DFT results

formula  space group  case  functional  remark  result
gaseous AlI  -  name: aluminium monoiodide  B2GP-PLYP-D3(BJ)//ωB97X-D3(BJ)  -  vertical ionisation energy (VIE) 8.64 eV; first adiabatic ionization energy 8.62 eV
gaseous NiMe⁻  -  triplet, anion of: methylnickel  ωB97X-D3(BJ)  a ground state's spin is unsure  Ni–C distance 1.990 Å
the reaction HN(CH3)2* → CH3NHCH2* + H* on Rh(111)  -  -  harmonic transition-state theory on rev-vdW-DF2  this method missed its lab check on barriers  base-10 logarithm of the forward reaction rate constant in s⁻¹ at 200 °C 6.5; base-10 logarithm of the forward reaction rate constant in s⁻¹ at 300 °C 7.6; base-10 logarithm of the forward reaction rate constant in s⁻¹ at 400 °C 8.4; log10 of the reverse reaction rate per site in s⁻¹ at unit coverages and 300 °C 5.6; log10 of the reactive sticking coefficient at 300 °C 0.0
clean (110) facet of W  -  reaction Hf(NMe2)4 → Hf(NMe2)3* + NMe2* (Hf(NMe2)4 = tetrakis(dimethylamido)hafnium) at a full inhibitor layer of ethanethiol (bound by EtSH → C2H5S* + ½ H2; 6.1 per nm²), less one molecule per cell,, A = 1.48 nm² per cell  rev-vdW-DF2//r²SCAN+rVV10  not checked against measurements; an unconfirmed saddle  ΔE‡ relative to the separated reactants 1.70 eV; surface reaction barrier starting from the adsorbed state 2.17 eV; increase in TS energy caused by the inhibitor, relative to the uninhibited surface, each at its best site 4.71 eV
an antiparallel bilayer of CdI2-type PbCl2 on InSe in AbbA AcB stacking  -  sites lettered from the bottom, anions in capitals, strained to a common lattice  HSE06-D3(BJ) on r²SCAN+rVV10 geometries  not checked against measurements  potential step ΔV (upper minus lower vacuum) 24.8 mV
GaInO4Zn  P2/m, #10  Li_Zn–Li_Zn, ordered-cation model, ground-state structure for each q  hybrid DFT (HSE06)  not checked against measurements  charge-state -1 relaxation volume, Fermi level pinned to the valence band edge -4.0 Å³; relaxation volume of the defect with charge -1, electron chemical potential at the CBM -7.7 Å³
perovskite SrTiO3 with 1 Zn for Ti and 2 Nb for Ti in 4 formula units  -  lowest arrangement found, stress-free, space group P1  DD-PBE0 on r²SCAN+rVV10 geometries  not checked against measurements  calculated bandgap energy 3.3 eV
monoclinic HfO2  P21/c, #14  point defect Li_Hf, charge -2, spin 1/2, about C1 symmetry, nucleus: Hf with 7 O at 2.03 to 2.22 Å, 2.14 Å from the atom with the most spin  r²SCAN on HSE06 geometries  this charge is never the stable one; the isotropic part lacks core polarization  ¹⁷⁷Hf Fermi contact hyperfine interaction -21.7 MHz; b(¹⁷⁷Hf) in A∥ = a + 2b -0.84 MHz
amorphous form of In2O3  -  O atom (bonded to 4 In at 2.09 to 2.18 Å), quenched structure 4, no defects  DFT (r2SCAN)  such values missed their lab check; a learned potential made the glass  C_Q (e²qQ/h) of ¹⁷O -2.16 MHz; η (EFG) 0.61
polar Pca2₁ phase of ZrO2 with 6.25 cat.% Y and 6.25 cat.% Ta  -  fully relaxed, single Zr28Y2Ta2O64 SQS  r²SCAN+rVV10  -  volume per cation 34.02 Å³; average anion off-centering along the polar direction, relative to the fluorite sites 0.285 Å
silicon (100)-(2×1) surface with one OH group and one hydrogen atom per dimer and the groups lined up on one side of the row  -  band of the symmetric C-H stretch of CH3 bonded to C (3 modes per cell) at the reacting site after the step O-H* + Hf(NEtMe)4 → O-Hf(NEtMe)3* + HNEtMe, in-plane cell area of 1.2 nm²  DFT-PBEsol  not checked against measurements; the product may have lower forms; rough, from few k-points  infrared intensity per cell, sum of the two in-plane polarizations 59 km/mol
layered hexagonal (held flat) GaN with Sc on 25% of the cation sites, with the dopants filling whole columns along c  -  stress-free, Ga36Sc12N48 cell  DFT-PBEsol  not checked against measurements  ΔE relative to wurtzite 257.4 meV per formula unit
La,Al-codoped polar orthorhombic (Pca2_1) Hf0.5Zr0.5O2 with La on 3.12% and Al on 3.12% of the cation sites and compensating vacancies on 1.56% of the O sites  -  fully relaxed, single Hf15Zr15LaAlO63 SQS  DFT (r2SCAN)  -  mean static relative permittivity at constant strain 23.9; static relative permittivity εr along the long axis a at constant strain 21.5; clamped static relative permittivity along b 24.8; static relative permittivity εr along the polar c-axis at constant strain 25.6
gaseous Mo(C6H6)(CO)2⁺  -  doublet, cation of: (benzene)dicarbonylmolybdenum  PBE0-D3(BJ)//ωB97X-D3(BJ)  -  electronic energy difference E(quartet) − E(doublet) 0.31 eV
gas-phase dissociation BuPO3H2 → nBu + PO(OH)2  -  parent molecule: butylphosphonic acid  ωB97M-V//ωB97X-D3(BJ)  not checked against measurements  bond strength (BDE, 0 K) 3.95 eV
α-Al2O3  R-3c  Ca on Al's site, in its lowest form at each charge  DD-r²SCAN  the supercell may bias an open shell's anisotropy; not checked against measurements  lowest principal value of the elastic dipole tensor for q = +1, EF = E_VBM (positive = expansive) 17.2 eV; intermediate principal component of the defect elastic dipole in charge state +1, Fermi energy at the valence-band maximum, positive for a defect that expands the host 23.2 eV; highest elastic dipole principal value for the defect with charge +1, Fermi level at the top of the valence band (expansion positive) 28.0 eV